Simulation summary

With r2SCAN+rVV10//rev-vdW-DF2, we obtain for adsorbed Al(C₂H₅)₂Cl on the Al-terminated ZrAl₃(110) slab in the D0₂₃ structure (remark: the same calculation in rev-vdW-DF2 missed its lab check on binding energies; some starts fell apart, so it may be short-lived) a harmonic free energy of adsorption at 10 Pa (200 °C) of -0.40 eV, a harmonic free energy of adsorption at 10 Pa (300 °C) of -0.12 eV and a harmonic free energy of adsorption at 10 Pa (400 °C) of 0.15 eV.